Computed values

Compound & Symmetry & Functional & Remark & Result \\
\hline
SnZrSrPbO$_6$ & P4/mmm & GGA-PBE & - & volume per atom 15 Å^3/atom \\
Re2Pb & I4/mmm & SCAN & doubtful: it includes the strain energy of another functional's geometry & heat of formation 0.6 eV atom⁻¹ \\